First-principles data

formula	space group	case	functional	remark	IP [eV]
KFeMo2O8	P-3m1	(10-10) surface, 9.8 Å film	r²SCAN+rVV10	-	5.87
orthorhombic HgZn2S3(100) slab	Imm2, No. 44	film 7.8 angstroms in thickness	HSE06	-	6.57
monoclinic Ca2HgBr6	C2/m, No. 12	two-dimensional (2D) nanosheet, layer count 3	HSE12s+SOC	-	7.92
trigonal InGa3P3Sb(11-20) slab	P3m1, No. 156	film 6.0 angstroms in thickness	r2SCAN	-	5.38
orthorhombic GaAlNAs(100) slab	Pmn21, No. 31	film 8.7 angstroms in thickness	PBEsol+D3	-	5.13
monoclinic In4AlP2Sb3(010) slab	Cm, No. 8	film 6.5 angstroms in thickness	r2SCAN	-	5.09
monoclinic Pb5SSe3Te(010) slab	Cm, No. 8	film 6.5 angstroms in thickness	HISS	-	5.05
tetragonal MgCu2GeSe4(100) slab	I-42m, No. 121	film 8.6 angstroms in thickness	HSE06	-	6.02
monoclinic In3Ga2P3Sb2(010) slab	Cm, No. 8	film 4.2 angstroms in thickness	PBEsol	-	5.16
trigonal AsP	P3m1, No. 156	two-dimensional (2D) nanosheet, layer count 2	rVV10	doubtful	5.80
Ba3Mg2As4	C2/m	(010) surface, 9.1 Å film	HSE06	-	3.07
monoclinic AsSe2	C2, No. 5	two-dimensional (2D) nanosheet, 1L	r²SCAN+D3(BJ)	-	5.47
monoclinic ordered InSe0.75S0.25	Pm, No. 6	two-dimensional (2D) nanosheet, layer count 2	rVV10	doubtful	5.92
Mg2CdZnSe4	Cm	(010) surface, 6.3 Å film	PBEsol	-	5.97
trigonal palladium metaarsenate(11-20) slab	P-31m, No. 162	film 4.9 angstroms in thickness	r2SCAN	-	7.63
orthorhombic thallium triiodide(010) slab	Pnma, No. 62	film 12.4 angstroms in thickness	HSE12s	-	6.70